Computed values

1. CdMg₃Te₄ (space group P4̄3m), Nb at the Cd position, alloy with ordered site occupancies: r²SCAN+rVV10 (remark: the spin is unsure) unpaired electrons (charge +2) 1, unpaired electrons (charge +1) 2, unpaired electrons (charge 0) 3, local moment on the Nb atom (charge +2, in its PAW sphere) 0.81 μB, local moment on the Nb atom (charge +1, in its PAW sphere) 1.46 μB, local moment on the Nb atom (charge 0, in its PAW sphere) 1.99 μB
2. ZrHfO₄ (space group P2₁), Au interstitial, alloy with ordered site occupancies: r2SCAN (remark: the spin is unsure; a lower state may be missing) unpaired electrons (charge +4) 1, unpaired electrons (charge +3) 0.0, unpaired electrons (charge +1) 0.0, unpaired electrons (charge -1) 0.0, local moment on the Au atom (charge +4, in its PAW sphere) 0.26 μB